DFT results

## heavily Ga-doped Si3Ge (P-4m2) with 6.25% substitution on the Ge sublattice (7.5×10²⁰ cm⁻³), ordered alloy phase, periodic dopants in the neutral charge state, undoped r2SCAN lattice vectors, spin-orbit effects omitted
TASK on r2SCAN geometries results
remark: the same calculation in HSE06 missed its lab check
optical effective mass along c (undoped host with as many holes in rigid bands): 0.314 m_e
optical effective mass perpendicular to c (undoped host with as many holes in rigid bands): 0.315 m_e